| Formula | System | Functional | Remark | dTS(Si–C), reacting atoms [angstrom] | dTS(Ga–O), reacting atoms [angstrom] | dTS(Si–O), reacting atoms [angstrom] | dTS(Ga–C), reacting atoms [angstrom] |
|---|---|---|---|---|---|---|---|
| amorphous SiO2 with 4.1 OH per nm² | reaction O-[C3H9Si]* + GaMe3 → O-GaMe2* + [C3H9Si]Me (GaMe3 = trimethylgallium) at a full inhibitor layer of (dimethylamino)trimethylsilane (bound by SiMe3(NMe2) + H* → SiC3H9* + C2H7N; 2.8 per nm²), less one molecule per cell,, 1.45 nm² cell | r2SCAN+rVV10 | one patch of a glass that a learned potential made; the slab has a lower form | 2.52 | 2.03 | 2.14 | 2.07 |